Simulation summary

transition-state theory on rev-vdW-DF2//r²SCAN+rVV10 (no better than guessing on published processes) gives the initial uptake of MoCl5 after the inhibitor acetylacetone (enol) (100 Pa; a full layer wherever it stays) on bare Mo(110) surface against an AlN(0001) surface with mixed NH₂/NH₃ termination, three NH₂ for every NH₃ on the top Al atoms (at 10 Pa precursor) (remark: this method missed its lab check on sticking probabilities; first steps on ideal surfaces, not a film's selectivity; the limits are for a further step that takes 1 s or no time; this approach missed its lab check on selectivity; uptake on AlN may be too low; uptake on Mo(110) is rough) a lower limit of log10 of the uptake rate on Mo(110) over that on AlN (250 °C) of -3.3, a lower limit of log10 of the uptake rate on Mo(110) over that on AlN (400 °C) of -5.5, a lower limit of log10 of the uptake rate on Mo(110) over that on AlN (550 °C) of -6.9, a upper limit of log10 of the uptake rate on Mo(110) over that on AlN (250 °C) of 4.6, a upper limit of log10 of the uptake rate on Mo(110) over that on AlN (400 °C) of 1.0 and a upper limit of log10 of the uptake rate on Mo(110) over that on AlN (550 °C) of 0.8.